Simulation summary

Q: What does r²SCAN ΔSCF on r²SCAN+rVV10 geometries give for a Si atom (in C3H9Si; bonded to 3 C, and to N of the surface) of the adsorbed product of the step N-H* + SiMe3(NMe2) → N-SiMe3* + HNMe2 on TiN(111), with a full layer of NH in the places of the next N (coverage 1.08 per nm²) (remark: not checked against measurements; an idealized termination; the product may have lower forms)?
A: The initial-state part of the Si 2p3/2 shift (relative to Si bonded to N and 3 C in gaseous SiMe3(NMe2), after adding the adsorbate-free surface's work function) is -0.52 eV.

Q: What does one-shot HSE06 on r²SCAN+rVV10 orbitals and geometries give for a free-standing HfO2 slab (parent phase: polar orthorhombic Pca21, orientation: (001), cation layers: 8) (polar along c, 2 O removed from each face per 26 Å² cell and 2 F added per O removed, polarity labels refer to the as-cut slab) (remark: not checked against measurements)?
A: The total energy of the corresponding bulk phase relative to the bulk m-phase (P21/c) is 71.9 meV per cation.

Task: estimate the ωB97M-V/SMD//B3LYP-D4 with no outer waters result for [MoO3Cl2(H2O)]²⁻(aq) (distorted octahedral singlet complex).
Answer: partial charge on Mo from IAO population analysis 1.69 e, mean q_IAO per Cl ligand -0.73 e, mean IAO charge per oxido ligand -0.77 e, IAO charge on the water ligand 0.07 e and maximum hydrogen IAO charge 0.410 e

Q: What does r²SCAN with HSE06 band edges + a polaron self-interaction correction give for a magnesium dopant on a zirconium site in ordered Hf0.5Zr0.5O2 [Cmmm]?
A: The 0–0 transition energy for electron capture starting from charge state -1 is 4.38 eV, the reorganisation energy λ for electron capture by a centre of charge -1 is 1.42 eV, the average phonon energy for electron capture in charge state -1 is 50 meV, the Huang–Rhys factor S (lower bound, electron capture, q = -1) is 28.3, the classical activation energy for non-radiative electron capture by a centre of charge -1 is 1.54 eV and the emission FWHM at room temperature for electron capture in charge state -1 is 0.73 eV.

Task: estimate the DD-PBE0 on HSE06 geometries result for Cr on Zn's site in wurtzite ZnO [P63mc] (charge +2, spin 1, about C3v symmetry, nucleus: O with 1 Cr at 1.79 Å and 3 Zn at 2.11 Å, 1.79 Å from the atom with the most spin).
Answer: isotropic ¹⁷O hyperfine constant A_iso 0.98 MHz, oxygen-17 anisotropic hyperfine constant b, defined by A∥ = a + 2b 4.41 MHz, e²qQ/h for ¹⁷O -2.35 MHz and ∫(ρ↑ − ρ↓) dV over the atom's Voronoi cell 0.026 electrons

Q: What does DD-PBE0 on HSE06 geometries give for Cu on Si's site in 4H-SiC [P63mc] (4H polytype, charge +1, spin 1, on the hexagonal site of Si, about C1 symmetry, nucleus: C with 3 Si at 1.87 Å and 1 Cu at 2.02 Å, with the most spin, mean of 2 alike)?
A: The carbon-13 contact hyperfine coupling is 24.3 MHz, the b(¹³C) (where A∥ = a + 2b) is 17.6 MHz and the ∫(ρ↑ − ρ↓) dV over the atom's Voronoi cell is 0.387 electrons.

Q: What does ωB97M-V/C-PCM//B3LYP-D4 give for the cleavage of the Ge–O bond by aqueous F⁻ in the GeCl3-OGeH3 cluster model of GeO2 (3 additional explicit water molecules, 1 M etchant, associative mechanism) (remark: this method missed its lab check; the change with temperature is unreliable; rough, as its top isn't a saddle)?
A: The lg(k/s⁻¹) per bond from Eyring theory at 80 °C and c(etchant) = 1 mol/L is 4.0.

Q: What does DFT-r2SCAN give for a pair made of a lithium dopant on a gallium site and a tin dopant on a gallium site in wurtzite GaN (charge 0, C1 symmetry, local vibrational mode: the 3rd highest of 5, in a phonon gap) (remark: its lab check passed, but had no case like this)?
A: The isotope shift Δω of the harmonic mode frequency for the ⁶Li defect relative to the ⁷Li defect is 7.9 1/cm.

Task: estimate the DFT-HSE06 result for a vacancy on the arsenic sublattice in zinc-blende GaAs [F-43m] (lowest-energy configuration for each charge state).
Answer: lowest principal value of the defect elastic dipole, q = +1, Fermi energy at the valence-band maximum (expansion positive) -9.8 eV, median eigenvalue of P_ij for q = +1 and E_F = E_v (positive = lattice expansion) -0.4 eV and highest principal component of the elastic dipole tensor, P_max (charge state +1, Fermi level at the valence band maximum, positive for expansion of the host) 1.0 eV

Task: estimate the RPBE//rev-vdW-DF2 result for the CoSi(310) surface [P2_13] (outer planes as cut: Si/Co/Si/Co at depths of 0.0/0.1/0.4/0.6 Å) (remark: not checked against measurements).
Answer: γ_surf 2.16 J/m^2

Q: What does DFT-PBEsol give for migration of the sulfur interstitial in alpha-Al2O3 [R-3c] (path: the lowest for long-range travel, charge -2) (remark: a rival form or path lies close; not checked against measurements)?
A: The lowest principal value of the elastic dipole difference, saddle point minus orientation-averaged ground state (positive = expansive) is -9.8 eV, the intermediate principal component of the activation elastic dipole, saddle point minus orientation-averaged ground state (positive if it expands the crystal) is -3.9 eV and the highest principal value of the activation elastic dipole tensor (saddle point minus orientation-averaged ground state, positive for expansion) is 5.6 eV.

Task: estimate the r²SCAN+rVV10//rev-vdW-DF2 result for the reaction HMe-amd* → Me-amd* + H* on Al/Ir-terminated IrAl(110) (HMe-amd: N,N'-dimethylacetamidine, Me-amd: N,N'-dimethylacetamidinate) (remark: the same calculation in rev-vdW-DF2 missed its lab check).
Answer: forward barrier E_a,fwd, referenced to the adsorbed reactant 0.41 eV and E_TS − E(gas-phase reactant) -1.42 eV

Task: estimate the r²SCAN+rVV10 result for one H2 molecule in vitreous TiO2 (at one supercell's bottleneck, ringed by 5 Ti and 5 O atoms and centred 1.67 Å from the nearest atom of the empty host, with a closest H–O contact of 2.03 Å) (remark: a learned potential made the glass; for the intact gas, which may also react with the glass).
Answer: length of the jump through the saddle point 5.3 Å, maximum displacement of any glass atom between the initial and final states of the hop 0.1 Å, saddle-point energy of that single hop relative to its higher-energy endpoint (lower-precision settings) 0.85 eV and migration energy E_m for that individual jump from its deeper side, computed with coarser settings 1.23 eV

Task: estimate the DFT-r2SCAN result for an In atom (bonded to 6 O; 3.87 Å from the defect) at an O vacancy holding two H (charge +2; as one H on metal and a hydroxyl; the missing O was bonded to 1 Ga and 3 Zn; nearest metals Ga at 1.7 Å, Zn at 2.1 Å, Zn at 2.2 Å, Zn at 2.7 Å and Ga at 3.0 Å) in a-In–Ga–Zn–O with cation ratio In:Ga:Zn = 1:3:2 (remark: not checked against measurements; a learned potential made the glass; includes a lasting rearrangement of the glass; without the cell's charged background, about 0.2 eV higher per unit of positive charge; with the core hole its sign may differ).
Answer: In 1s binding energy shift in the initial-state approximation, relative to the In mean in the pristine film -0.11 eV and initial-state In 1s core-level shift (CLS) from the same atom's binding energy in the pristine structure 0.20 eV

Task: estimate the DFT-r2SCAN result for a pair made of a boron dopant on a silicon site and a phosphorus dopant on a silicon site in alpha-quartz SiO2 [P3_221] (charge 0, C1 symmetry, atom: the defect's B, with 3 O as neighbours).
Answer: maximum eigenvalue of the atom's 3×3 on-site Hessian block (all other atoms frozen) 50.3 eV/Å², on-site force constant along the intermediate principal axis (all other atoms fixed) 47.8 eV/Å² and on-site force constant along the softest direction (all other atoms fixed) 10.1 eV/Å²

Q: What does rev-vdW-DF2 give for the band of the bend of NH bonded to two Si (the lower in wavenumber of 2 such; one mode per cell) at the reacting site before the step N-H* + SiMe2(NMe2)2 → N-SiMe(NMe2)2* + CH4 on β-Si3N4(0001) with 6.0 NH2 and 6.0 NH per nm² (1.5 nm² cell) (remark: not checked against measurements; less sure, as it couples to atoms that were held)?
A: The I_IR per cell (E ⊥ surface) is 0.1 km/mol.

Task: estimate the a collision-limit estimate on ωB97M(2)//PBE0-D3(BJ) result for the gas-phase reaction YPhCl2 → YCl2 + Ph (remark: not checked against measurements).
Answer: common logarithm of an upper bound on the high-pressure-limit rate constant in s⁻¹ at 200 °C -18.3, common logarithm of an upper bound on the high-pressure-limit rate constant in s⁻¹ at 300 °C -11.9 and common logarithm of an upper bound on the high-pressure-limit rate constant in s⁻¹ at 400 °C -7.3

Task: estimate the ωB97M-V without VV10//ωB97X-D3(BJ) result for gaseous Mn(MeCp)(CO) (name: carbonyl(methylcyclopentadienyl)manganese) (remark: not checked against measurements).
Answer: static electronic polarizability (α_xx + α_yy + α_zz)/3 18.0 Å³

Q: What does HSE06 on r²SCAN geometries give for a Zn atom (bonded to 4 O; 3.17 Å from the defect) at interstitial H (charge +1; as a hydroxyl; nearest metals Zn at 2.5 Å, Zn at 2.5 Å, In at 2.8 Å, In at 2.9 Å and In at 3.1 Å) in amorphous In-Zn oxide (In:Zn = 1:1) (remark: such values missed their lab check; a learned potential made the glass)?
A: The zinc-67 quadrupolar coupling C_Q is 22.0 MHz.

Task: estimate the RPBE//rev-vdW-DF2 result for CH3C(O)O adsorbed on Mo(110) (remark: the same calculation in rev-vdW-DF2 missed its lab check).
Answer: formation energy referenced to gas-phase CH4, H2O and H2 1.58 eV

Task: estimate the harmonic transition-state theory on r²SCAN+rVV10//rev-vdW-DF2 result for breakdown of CCHCHCHCCHC already adsorbed on iridium (111) into CCHCHCHC* and CHC* (remark: the same calculation in rev-vdW-DF2 missed its lab check on barriers).
Answer: log₁₀ of the forward rate constant k_f (s⁻¹) at 200 °C -3.3, log₁₀ of the forward rate constant k_f (s⁻¹) at 300 °C -0.1, log₁₀ of the forward rate constant k_f (s⁻¹) at 400 °C 2.1 and common logarithm of the rate constant of the back reaction in s⁻¹ per site, at 300 °C and unit coverages 0.3

Q: What does ωB97X-D3(BJ) give for the transition structure for formation of TiHI3 and SiH3SiH2I via gas-phase ligand exchange of TiI4 with Si2H6 (singlet-state reaction)?
A: The forming Si–I bond length is 2.67 Å and the Mayer bond order (MBO) of the Si–I bond being formed is 0.64.

Task: estimate the DFT-HSE06 result for the F-for-O substitution in amorphous In-Zn oxide with 1 In to every 3 Zn (average of 3 sites where the defect anion has 1 In and 3 Zn neighbors, Fermi level at the CBM, relative to ½F2 and ½O2) (remark: a learned potential made the glass; not checked against measurements; some sites trap no further electrons).
Answer: energy of formation for charge state +1 -0.85 eV

Task: estimate the transition-state theory on r²SCAN+rVV10 (no better than guessing on published processes) result for the initial uptake of methoxo(methyl)bis(methylcyclopentadienyl)hafnium after the inhibitor (dimethylamino)trimethylsilane (100 Pa; a full layer wherever it stays) on clean W(110) vs. a-Si3N4, σ(NH2) = 4.3 nm⁻², σ(NH) = 4.3 nm⁻² (partial pressure of the precursor: 10 Pa) (remark: this method missed its lab check on sticking probabilities; first steps on ideal surfaces, not a film's selectivity; one patch of a glass that a learned potential made; the slab has a lower form; this approach missed its lab check on selectivity; uptake on W(110) is rough).
Answer: base-10 logarithm of the uptake rate on W(110) relative to Si3N4 at 150 °C -1.7, base-10 logarithm of the uptake rate on W(110) relative to Si3N4 at 250 °C -1.4 and base-10 logarithm of the uptake rate on W(110) relative to Si3N4 at 350 °C -1.1

Q: What does ωB97X-D3(BJ) give for the oxidative addition of CH4 to Ir(acac)(CO) to form IrH(acac)(CH3)(CO) in the gas phase (acac: acetylacetonate)?
A: The Hirshfeld partial charge on Ir in the reaction product is 0.27 e.

Task: estimate the ωB97X-V result for the transition structure for formation of MoClF5 and AlCl2F via gas-phase ligand exchange of MoF6 with AlCl3 (reaction step 1 of 2 on the singlet potential energy surface).
Answer: distance between the Al and F atoms that become bonded in the reaction 1.88 Å and Mayer bond order of the Al–F bond formed in the reaction 0.44

Task: estimate the binary-encounter-Bethe (BEB) theory on Hartree-Fock orbitals with an ωB97M-V threshold result for gaseous MoO2F (name: fluorodioxomolybdenum) (remark: not checked against measurements; Hartree-Fock's electronic state may differ from DFT's).
Answer: σ_max (total electron-impact ionization) 7.11 Å² and electron impact energy at maximum σ_ion 104 eV

Q: What does r²SCAN+rVV10 give for polar orthorhombic (Pca21) Hf0.5Zr0.5O2 ((001) film at -1% biaxial strain, one quasi-random Hf16Zr16O64 cell, uniform polarization reversal with oxygen crossing the cation planes, through Pbcm)?
A: The cell volume per cation at the saddle point is 32.40 Å³ and the calculated VBM–CBM gap (at the transition state) is 4.66 eV.

Task: estimate the ωB97M-V//ωB97X-D3(BJ) result for the gas-phase dissociation Ni(CO)3(thf)⁻ (in loosely held pieces) → Ni(CO)2(thf)⁻ (as loosely held pieces) + CO (thf: tetrahydrofuran) (remark: not checked against measurements; the double hybrid and the other functionals disagree).
Answer: E_diss at 0 K 1.70 eV

Task: estimate the DFT-r2SCAN result for a Zn atom (neighbours O at 1.87, 2.02 and 2.31 Å; H at 1.60 Å; nearest metal Zn at 2.88 Å; 1.6 Å from the defect) at an O vacancy holding one H (charge +1; as H on metal; the missing O was bonded to 3 In and 1 Zn; nearest metals Zn at 1.8 Å, In at 2.2 Å, In at 2.3 Å, In at 2.5 Å and In at 3.6 Å) in a-In–Ga–Zn–O with cation ratio In:Ga:Zn = 5:1:3 (remark: not checked against measurements; a learned potential made the glass; without the cell's charged background, about 0.2 eV higher per unit of positive charge; with the core hole its sign may differ).
Answer: Zn 1s binding energy shift in the initial-state approximation, relative to the Zn mean in the pristine film 1.22 eV and initial-state Zn 1s core-level shift (CLS) from the same atom's binding energy in the pristine structure 0.63 eV

Q: What does scalar-relativistic r²SCAN give for the isolated neutral Sb–W diatomic system (energies in the center-of-mass system, classical scattering by the repulsive branch of the lowest state identified) (remark: not checked against measurements)?
A: The transport cross section at 100 eV is 5.69 Å², the transport cross section at 300 eV is 3.66 Å², the transport cross section at 1000 eV is 2.09 Å² and the transport cross section at 3000 eV is 1.18 Å².

Task: estimate the r²SCAN with semicore states result for an O atom (bonded to 1 In and 2 Ga at 1.83 to 2.13 Å) in amorphous InGaZnO4 with a low mass density of 5.24 g cm⁻³ (defect-free, melt-quenched sample 2) (remark: such values missed their lab check; a learned potential made the glass).
Answer: ¹⁷O quadrupolar coupling constant C_Q 3.74 MHz